Computed values

hexagonal YNi3Ga2 [#191], Sc incorporated on the Y sublattice (6-fold site), 1 out of 6 by DFT (r2SCAN) → substitution energy 0.11 eV